Simulation summary

CuZnS₂ (space group P3m1, #156)
functional: PBE
remark: without LO-TO splitting
highest Γ-point phonon frequency: 311 cm^-1

TaNbP₄ (space group Cm, #8)
functional: PBEsol
remark: without LO-TO splitting
highest Γ-point phonon frequency: 444 cm^-1

WMoN₂ (space group Pmm2, #25)
functional: PET-OMAD-S (machine-learned potential)
remark: without LO-TO splitting
highest Γ-point phonon frequency: 540 cm^-1

LiCo₂GaO₄ (space group C2/m, #12)
functional: PBEsol
remark: without LO-TO splitting
highest Γ-point phonon frequency: 543 cm^-1

K₅AuSb₂ (space group R3̄m, #166)
functional: PBE
remark: without LO-TO splitting
highest Γ-point phonon frequency: 160 cm^-1

Nb₂Mo₃ (space group C2/m, #12)
functional: PBE
remark: without LO-TO splitting
highest Γ-point phonon frequency: 243 cm^-1

TiNbCN (space group P4/mmm, #123)
functional: PBE
remark: without LO-TO splitting
highest Γ-point phonon frequency: 583 cm^-1

ScSbSe2Te (space group R3m)
functional: LDA
remark: without LO-TO splitting
highest Γ-point phonon frequency: 258 cm^-1

NbCo₂Al (space group P4/mmm, #123)
functional: MACE-MPA-0 (machine-learned potential)
remark: without LO-TO splitting
highest Γ-point phonon frequency: 318 cm^-1

WMoGeSi₃ (space group Amm2, #38)
functional: PET-OMAD-S (machine-learned potential)
remark: without LO-TO splitting
highest Γ-point phonon frequency: 395 cm^-1

Y₂ScAlN₄ (space group R3m, #160)
functional: PBEsol
remark: without LO-TO splitting
highest Γ-point phonon frequency: 637 cm^-1

In3Ga3Se5Te (space group Cm)
functional: MACE-MPA-0+D3(BJ) (machine-learned potential)
remark: without LO-TO splitting
highest Γ-point phonon frequency: 254 cm^-1